Calculated properties

We ran GGA-PBEsol on the (010) surface of Ni2GeSi (Pmn21) (10.5 Å film) and found that its surface energy γ is 1.95 J/m2.

When the (010) surface of GaAl2Sb3 (Imm2) (13.0 Å film) is calculated with LDA (remark: doubtful: it includes the strain energy of another functional's geometry), the surface energy γ is 0.76 J/m2.

We ran GGA-PBEsol on wurtzite MgS(10-10) (7.0 Å film) and found that its surface energy γ is 0.57 J/m2.

We ran PET-OMat-S (machine-learned potential) on the (110) surface of LiMgPdHg (F-43m) (9.2 Å film) and found that its surface energy γ is 0.76 J/m2.

We ran r²SCAN on the (010) surface of scandium aluminum nitride (ScAl5N6) (C2/m, No. 12) (8.8 Å film) and found that its surface energy γ is 3.67 J/m2.

We ran MACE-MPA-0 (machine-learned potential) on orthorhombic BaH2(100) (6.6 Å film) and found that its surface energy γ is 0.45 J/m2.

We ran r²SCAN+rVV10 on the (100) surface of TiW2 (Fmmm) (6.3 Å film) (remark: doubtful: it includes the strain energy of another functional's geometry) and found that its surface energy γ is 3.65 J/m2.

We ran MACE-MPA-0 (machine-learned potential) on the (010) surface of ZrTa3C4 (P21/m) (4.8 Å film) and found that its surface energy γ is 3.02 J/m2.

When the (10-10) surface of Ba4HgCdSn2 (R-3m) (8.7 Å film) is calculated with r²SCAN+rVV10, the surface energy γ is 0.69 J/m2.

When the (101) surface of copper oxide (CuO) (P42/mmc, No. 131) (5.0 Å film) is calculated with GGA-PBE (remark: doubtful: it includes the strain energy of another functional's geometry), the surface energy γ is 0.47 J/m2.

We ran rev-vdW-DF2 on the (010) surface of PdNiGe2 (P21/m) (5.2 Å film) (remark: doubtful: it includes the strain energy of another functional's geometry) and found that its surface energy γ is 1.47 J/m2.

When intermetallic NbMo(010) (Cmmm, No. 65) (6.9 Å film) is calculated with AM05 (remark: doubtful: it includes the strain energy of another functional's geometry), the surface energy γ is 2.97 J/m2.

When the (100) surface of tin germanide (SnGe) (C2/m, No. 12) (10.7 Å film) is calculated with r²SCAN+rVV10 (remark: doubtful: it includes the strain energy of another functional's geometry), the surface energy γ is 0.63 J/m2.

We ran GGA-PBEsol on intermetallic RuIr(110) (P4/mmm, No. 123) (9.5 Å film) and found that its surface energy γ is 3.55 J/m2.

We ran GGA-PBE on the (110) surface of rock-salt SnSe (Fm-3m) (8.4 Å film) (remark: doubtful: it includes the strain energy of another functional's geometry) and found that its surface energy γ is 0.17 J/m2.

When InBAlAs3(100) (Imm2, No. 44) (7.6 Å film) is calculated with PET-OMat-S (machine-learned potential), the surface energy γ is 0.49 J/m2.

When the (10-10) surface of BiPd (P63/mmc) (11.1 Å film) is calculated with PET-MAD-S 1.6 (machine-learned potential), the surface energy γ is 0.67 J/m2.

We ran LDA on intermetallic NiSn(010) (Pnma, No. 62) (9.5 Å film) (remark: doubtful: it includes the strain energy of another functional's geometry) and found that its surface energy γ is 1.57 J/m2.

We ran PBE+D3 on Sr2Cl2BrI(11-20) (R3m, No. 160) (7.2 Å film) (remark: doubtful: it includes the strain energy of another functional's geometry) and found that its surface energy γ is 0.36 J/m2.

When monoclinic ZrO2(001) (P21/c, No. 14) (7.8 Å film) is calculated with rigid-ion Morse (force field), the surface energy γ is 2.51 J/m2. Experiment gives ZrO2 (monoclinic, P21/c) a mean surface energy of 2.9 J/m² (surface enthalpy, hydrated surface, averaged over facets, calorimetry on nanoparticles).

When the (110) surface of thortveitite (Sc2Si2O7) (10.2 Å film) is calculated with PET-OMat-S+D3(BJ) (machine-learned potential), the surface energy γ is 1.09 J/m2.

When w-InN(11-20) (5.4 Å film) is calculated with PBE+D3 (remark: doubtful: it includes the strain energy of another functional's geometry), the surface energy γ is 1.52 J/m2.

We ran GGA-PBEsol on the (100) surface of HfO2 (Pca21) (10.4 Å film) (remark: doubtful: a label or description may not fit the structure that was computed) and found that its surface energy γ is 1.60 J/m2.

When the (001) surface of platinum germanide (PtGe2) (Pnnm, No. 58) (7.3 Å film) is calculated with r²SCAN, the surface energy γ is 1.14 J/m2.